DFT results

Q: What does HISS give for D022 Pd₃V ((001) biaxial strain, ε = -1%) (remark: doubtful)?
A: The energy relative to the unstrained cell is 1.803 meV/atom and the mean in-plane stress, positive in tension is -1.984 GPa.

Task: estimate the DFT (PBEsol) result for YPdP [F-43m] (remark: doubtful).
Answer: electron effective mass 0.40 m_e

Q: What does PBEsol+D3(BJ) give for LaGaOS2 [Pbcm] (remark: doubtful: it includes the strain energy of another functional's geometry)?
A: The formation energy is -2.1 eV/atom.

Q: What does SG4 give for L12 HfPt₃ [Pm3̄m] ((001) biaxial strain, ε = -0.75%)?
A: The density of states within about 0.2 eV of the Fermi level is 0.059 states/eV per atom, the energy relative to the unstrained cell is 2.364 meV/atom and the mean in-plane stress, positive in tension is -3.200 GPa.

Q: What does r2SCAN meta-GGA give for monoclinic carborundum [C2/m] (-2.4% [100] uniaxial strain)?
A: The theoretical band gap is 0.4 eV.
Experimentally, unstrained SiC (phase not stated) has a band gap of 3.3 eV.

Task: estimate the r2SCAN+rVV10 result for tetragonal Au₂CaGe₂ [I4/mmm].
Answer: density of states within about 0.2 eV of the Fermi level 0.281 states/eV per atom

Q: What does DFT (PBEsol) give for Ba2SrSnSe3S [Pm]?
A: The elastic Debye temperature is 229.7 K.

Q: What does TASK give for monoclinic Al₂GaN₄Sc [Cm]?
A: The electron effective mass is 0.32 m_e.

Q: What does r2SCAN meta-GGA give for InGaAlBAsN3 [P1] (remark: doubtful)?
A: The mean electronic relative permittivity is 8.541 and the long-wavelength refractive index (mean over directions) is 2.922.

Task: estimate the RPA@r2SCAN result for tetragonal NbPt₄Zn₃ [I4/mmm].
Answer: formation energy -0.5 eV/atom

Task: estimate the r2SCAN meta-GGA result for hexagonal titanium monoarsenide [P6̄m2] ((0001) biaxial strain, ε = -3%).
Answer: lowest optical phonon at the zone centre (negative if imaginary) 259.6 cm⁻¹

Task: estimate the r2SCAN meta-GGA result for trigonal Al₉Mo₂Rh [P312].
Answer: resistivity from phonons at 300 K (in the basal plane) 41.06 μΩ cm, resistivity from phonons at 300 K (along c) 56.20 μΩ cm, electron-phonon coupling constant λ 0.281 and electrons' mean free path at 300 K 8.111 nm

Q: What does HSE06 hybrid DFT give for orthorhombic AsGa₃InNP₂ [Pmm2] ((001) biaxial strain, ε = -1.5%)?
A: The theoretical smallest direct gap is 0.644 eV.

Task: estimate the PBEsol+DMFT result for Ag2Ru5 [I4/mmm] (on the lattice of Ag2Cu5).
Answer: largest lasting moment of a d shell in the paramagnet 0.162 μB, largest instantaneous moment of a d shell 1.576 μB and mass enhancement of the quasiparticles 1.209

Q: What does rev-vdW-DF2 give for YTlSe3 [R3m]?
A: The bulk modulus is 34 GPa.

Q: What does SevenNet-0 (machine-learned potential) give for A15 V3Sb [Pm-3n]?
A: The lowest optical phonon at the zone centre (negative if imaginary) is 89.52 cm⁻¹.